Computed values

formula, symmetry, functional, volume [Å³ per atom]
HfTi2W, F-43m, r2SCAN, 17.8